| Formula | Space group | System | Theory | Strain energy [meV atom⁻¹] | Shearing stress (τ) [GPa] |
|---|---|---|---|---|---|
| β-Ga2Se3 | Cc | +3.6% shear strain between [100] and [010] | PET-OMat-S (machine-learned potential) | 2.213 | 0.774 |